Simulation summary

Compound & Theory & Remark & Result \\
\hline
asymmetric 33.6° grain boundary (-2 -13 5)/(-3 -3 2) (Σ33) in fcc Al & r²SCAN & not checked against measurements; sensitive to the k-points & grain-boundary energy γGB 0.72 J/m2 \\
[1-10] Σ3 asymmetric tilt GB of face-centered cubic Rh, boundary plane (441)/(225) & r²SCAN & this method missed its lab check & grain-boundary energy γGB 0.733 J/m2; areal excess volume 0.17 angstrom \\